{"compound": "4H-carborundum", "system": "pair made of a phosphorus substitutional on carbon and a vanadium substitutional on silicon, 4H polytype, charge 0, C3v symmetry, atom: the defect's P, with 3 Si and 1 V as neighbours", "method": "HSE06 at r2SCAN's lattice", "Einstein wavenumber ν̃_E in the stiffest direction with the remaining atoms held fixed [1/cm]": 460}